Within r2SCAN+rVV10, ordered Zr0.5Ti0.5 in Pm-3m, cubic (no spin) is found to have a formation energy of 0.16 eV per atom.

Within DFT (r2SCAN), the hafnium tantalum boride HfTaB4 in P6/mmm, hexagonal is found to have a formation energy of -0.89 eV per atom.

Mg4ZnSe5 in Cmc21 was studied in r2SCAN+rVV10, where its formation energy equals -1.32 eV per atom.

K2RuONCl5 in Pnma, orthorhombic was studied in r2SCAN+rVV10, where its formation energy equals -1.40 eV per atom.